We ran r²SCAN+rVV10 with HSE06 band edges on Bi on the Se site in YBiSe3 (space group P21/m, monoclinic) (site 2e at 0.75 0.25 -0.02) (remark: further charges may be stable) and found that its emission width at 300 K (electron capture at charge 0) is 0.29 eV.